First-principles data

[PBE] B2 MoTa: elastic constant C44 = 64.89 GPa, Poisson's ratio (Hill average) = 0.344, longitudinal speed of sound in a polycrystal = 4.983 km/s, transverse speed of sound in a polycrystal = 2.430 km/s, elastic Debye temperature = 317.0 K